DFT results

- the gas-phase ion-pair formation e⁻ + SnCl2(NEt2) → SnCl(NEt2)⁺ + Cl⁻ + e⁻: B2GP-PLYP-D3(BJ)//ωB97X-D3(BJ) (remark: not checked against measurements) thermochemical threshold at 0 K 6.30 eV
- hawleyite (cadmium sulfide), point defect Ta_i: HSE06 nearest-neighbor Ta-S distance (charge state +5) 2.27 angstrom, nearest-neighbor Ta-S distance (charge state +4) 2.34 angstrom, nearest-neighbor Ta-S distance (charge state +2) 2.32 angstrom, nearest-neighbor Ta-S distance (charge state +1) 2.42 angstrom
- NH overlayer on Rh(111), lateral cell area: 1.01 nm²: rev-vdW-DF2 (remark: the surface itself rearranges) average formation energy per adsorbed species at 11.9 per square nanometre, relative to NH3 and H2 in the gas phase 0.47 eV, average formation energy per adsorbed species at 12.9 per square nanometre, relative to NH3 and H2 in the gas phase 0.55 eV
- gas-phase dissociation SiMe2(SH)⁻ → SiMe(SH) + CH3⁻: ωB97M-V//ωB97X-D3(BJ) (remark: not checked against measurements) dissociation energy (T = 0 K) 3.53 eV